DFT results

* Hf6Al2N [Fm-3m], neutral C interstitial, 36-atom cell: HSE12s density of states within about 0.4 eV of the Fermi energy 0.558 states/eV per atom
* rhombohedral Ba3SrMg8 [R3m], neutral Sr vacancy (VSr), supercell size: 48 atoms: MS-PBEl density of states within about 0.4 eV of the Fermi energy 0.859 states/eV per atom
* tetragonal dinickel boride [I4/mcm], Mn dopant on a Ni site (MnNi), 1 out of 16: DFT-LDA density of states within about 0.4 eV of the Fermi energy 0.661 states/eV per atom, spin polarization ratio near the Fermi energy -2.68 %, net μ_spin per cell 3.049 μ_B, largest single-site spin moment (m_max) 2.331 μ_B
* monoclinic SrMg2Zn9 [C2/m], neutral Zn vacancy (VZn) (site 2 of 3), supercell size: 36 atoms: DFT (PBEsol) density of states within about 0.4 eV of the Fermi energy 0.300 states/eV per atom
* hexagonal Y3Ir2In4 [P-6], neutral Ir antisite on the Y site (IrY), supercell size: 27 atoms: vdW-DF-cx density of states within about 0.4 eV of the Fermi energy 0.541 states/eV per atom
* tetragonal MgPd2Zn [I4/mmm], neutral Mg vacancy (VMg), supercell size: 32 atoms: v2-sregTM density of states within about 0.4 eV of the Fermi energy 0.251 states/eV per atom
* orthorhombic MgRhCo2C [Pmmm], Al dopant on a Mg site (AlMg), 1 out of 6: HISS (remark: doubtful: the cells may be in different spin or electronic states, so their differences needn't come from the stated change) density of states within about 0.4 eV of the Fermi energy 0.243 states/eV per atom, spin polarization ratio near the Fermi energy 6.15 %, net μ_spin per cell 18.85 μ_B, largest single-site spin moment (m_max) 1.800 μ_B
* orthorhombic La2Pd3IrSn4 [C222], Ni dopant on a Pd site (NiPd) (4-fold site), 1 out of 9: GAM density of states within about 0.4 eV of the Fermi energy 0.719 states/eV per atom
* monoclinic ZrTi5C6 [C2/m], B dopant on a C site (BC) (site 1 of 2), 1 out of 18: DFT (PBEsol) density of states within about 0.4 eV of the Fermi energy 0.180 states/eV per atom
* monoclinic Ba2Pd6BAs [C2/m]: r2SCAN+SOC density of states within about 0.4 eV of the Fermi energy 0.483 states/eV per atom
* monoclinic SiSn [P2/m], neutral Si vacancy (VSi) (site 3 of 3), supercell size: 24 atoms: N12 density of states within about 0.4 eV of the Fermi energy 0.250 states/eV per atom
* BaMg2AgGa [I4mm], neutral Ba vacancy, 25-atom cell: WC density of states within about 0.4 eV of the Fermi energy 0.625 states/eV per atom
* IrNi3GeSi3 [R3]: DFT-LDA density of states within about 0.4 eV of the Fermi energy 0.343 states/eV per atom
* Au3Ag12Cu [P4/mmm]: optB88-vdW (remark: doubtful) density of states within about 0.4 eV of the Fermi energy 0.287 states/eV per atom
* tetragonal YTe2 [P4/nmm], neutral Te vacancy (VTe) (5-fold site), supercell size: 24 atoms: HSE03 density of states within about 0.4 eV of the Fermi energy 0.327 states/eV per atom
* hexagonal Ca2Zn2SiGe [P-6m2], neutral Ge vacancy (VGe), supercell size: 24 atoms: r2SCAN meta-GGA density of states within about 0.4 eV of the Fermi energy 0.330 states/eV per atom
* rhombohedral Ca2Rh3Pt [R-3m]: optB88-vdW density of states within about 0.4 eV of the Fermi energy 0.852 states/eV per atom
* monoclinic Ta2W3MoN6 [Cm], neutral interstitial O atom (O_i), supercell size: 36 atoms: r2SCAN meta-GGA density of states within about 0.4 eV of the Fermi energy 0.390 states/eV per atom
* La2BiO2 [I4/mmm]: r2SCAN+SOC density of states within about 0.4 eV of the Fermi energy 0.180 states/eV per atom
* tetragonal Pd3CuZn2 [P4/mmm]: DFT (PBEsol) density of states within about 0.4 eV of the Fermi energy 0.281 states/eV per atom
* hexagonal HfZrCTe [P63mc], neutral interstitial H atom (H_i), supercell size: 32 atoms: DFT (PBEsol) density of states within about 0.4 eV of the Fermi energy 0.276 states/eV per atom
* Co2AlSi2 [P-3m1], Ru substituting for Al, 1 in 6: HISS density of states within about 0.4 eV of the Fermi energy 0.172 states/eV per atom, spin polarization ratio near the Fermi energy 10.53 %, net μ_spin per cell 5.268 μ_B, largest single-site spin moment (m_max) 1.487 μ_B
* orthorhombic Mo5RuIrAl [Pmm2], neutral Mo antisite on the Ru site (MoRu), supercell size: 32 atoms: r2SCAN+SOC density of states within about 0.4 eV of the Fermi energy 0.634 states/eV per atom
* monoclinic PdNi7Ge2Si6 [Pm]: SG4 density of states within about 0.4 eV of the Fermi energy 0.303 states/eV per atom